compound  space group  case  method  remark  result  observed
Ag2HgSiSe3S  Cm  hydrogen interstitial defect (H(i))  r2SCAN+rVV10, against HSE06's band edges  -  deepest defect transition level, from the nearer of the VBM and CBM 0.15 eV; donor CTL below the CB minimum 0.15 eV; energy of the defect's acceptor level (E_VBM = 0) 1.07 eV; formation energy of H_i⁺ at the VBM 0.53 eV  -
La3Pd4  R-3  (4-3-11) surface  r2SCAN+rVV10  -  vacuum work function 3.07 eV  -
CaSnSe2  R-3m  -  r2SCAN meta-GGA  -  crystal density 4.84 g/cm³; decomposition energy (negative if stable) 72 meV atom⁻¹; cohesive energy per atom 3.92 eV per atom  -
Sc2Ti2O7  C2/m  -  r2SCAN+D4  -  crystal density 3.46 g/cm³; decomposition energy (negative if stable) 15 meV atom⁻¹  -
Rb4OI2  I4/mmm  -  r2SCAN+rVV10  -  formation energy per atom -1.50 eV per atom  -
Rb16Hg7CrF32  P4/mmm  -  r2SCAN0  the magnetic order is undecided  net spin moment 0.06 μ_B/atom  -
Bi2Sn3Te6  R-3m  -  HSE06+D3  -  computed E_g^dir 0.36 eV; bandgap calculated with spin–orbit coupling (SOC) 0.00 eV; crystal density 7.45 g/cm³; decomposition energy (negative if stable) 0 meV atom⁻¹  -
Li3Ni4SbO8  C2/m  -  r2SCAN+rVV10  -  maximum magnetic moment on an individual atom 1.63 Bohr magnetons; magnetization 0.32 T; energy of the lowest non-ferromagnetic order relative to the ferromagnetic state -79 meV per magnetic atom  -
HfCu2  P6/mmm  (11-20) surface  r2SCAN meta-GGA  on (11−20), with the saddle 0.66 eV below the gas  r2SCAN H2O(g) dissociative chemisorption barrier 0.00 eV  -
(10-1) Mg5CdO6 surface  C2/m  -  r2SCAN+rVV10  -  electron affinity (semilocal DFT) 1.28 eV; ionization energy (IE) calculated with a semilocal XC functional 4.94 eV  -
4H-ZnS  P63mc  -  r2SCAN meta-GGA  -  crystal density 4.13 g/cm³; decomposition energy (negative if stable) -598 meV atom⁻¹; cohesive energy per atom 3.19 eV per atom  ZnS (phase not stated): density 4100 kg/m³ (Ag-activated scintillator), cohesive energy 3.18 eV per atom (bulk 3D crystal)
(101) TbScS3 surface  Pnma  -  r2SCAN meta-GGA  -  γ_surf 0.78 J m⁻²  -
Sc2PtGe  Amm2  -  r2SCAN meta-GGA  -  average volume per atom 18.9 A^3/atom  -
Y11RuF36  P1  -  r2SCAN0  -  average volume per atom 11.2 A^3/atom  -
Ca3Au4Ga4  Immm  -  r2SCAN meta-GGA  -  shear modulus of elasticity 27 GPa; elastic modulus 72 GPa  -
(001) Pr3BiO4Br4 surface  P4mm  -  r2SCAN meta-GGA  -  γ_surf 0.09 J m⁻²  -